| crystal | space group | method | remark | result |
|---|---|---|---|---|
| Cs2Cu2Te3 | P-1 | r2SCAN+rVV10 | - | calculated least direct gap 0.75 eV; calculated band gap with spin-orbit coupling 0.41 eV |
| Ra₂PtThO₆ | Fm3̄m | hybrid DFT (HSE06) | - | calculated least direct gap 3.95 eV; calculated band gap with spin-orbit coupling 3.80 eV; calculated least direct gap with spin-orbit coupling 3.83 eV |
| Cs₆NpO₆ | R3̄ | DFT (r2SCAN) | - | calculated least direct gap 1.79 eV; calculated band gap with spin-orbit coupling 1.68 eV |
| MgCrV(PO4)2(OH)2 | P-1 | hybrid DFT (HSE06) | - | calculated least direct gap 3.29 eV |
| Mn₃(SeO₃)₃·H₂O | P1̄ | r2SCAN+U | - | calculated least direct gap 3.03 eV |
| K₃Sc₃TcO₈ | R3̄m | hybrid DFT (HSE06) | - | calculated least direct gap 3.56 eV |
| KTl5Cl6 | C2/m | hybrid DFT (HSE06) | - | calculated least direct gap 3.51 eV; calculated band gap with spin-orbit coupling 3.27 eV; calculated least direct gap with spin-orbit coupling 3.28 eV |
| MgPaSbO₆ | P3̄1c | hybrid DFT (HSE06) | - | calculated least direct gap 4.73 eV; calculated band gap with spin-orbit coupling 4.55 eV; calculated least direct gap with spin-orbit coupling 4.64 eV |
| SrSmCuS₃ | Pnma | hybrid DFT (HSE06) | 4f levels left out | calculated least direct gap 2.15 eV |
| Zn₂P₄O₁₂·8H₂O | P1̄ | hybrid DFT (HSE06) | - | calculated least direct gap 7.11 eV; calculated band gap with spin-orbit coupling 6.96 eV |
| La₄AsN₂Te₂ | C2/m | hybrid DFT (HSE06) | - | calculated least direct gap 0.81 eV |
| Sr₂AmNbO₆ | P2₁/c | hybrid DFT (HSE06) | - | calculated least direct gap 2.76 eV |